Simulation summary

With r²SCAN, we obtain for Sr2ScS3 (space group P-3m1) a CIE L* of 30, an a* of 14, a CIELAB b* of -19 and a C* (CIELAB color) of 23.
Calculations on Ag6InBi (space group Pmm2) with r²SCAN yield a CIE L* of 86, an a* of 1, a CIELAB b* of 6 and a C* (CIELAB color) of 6.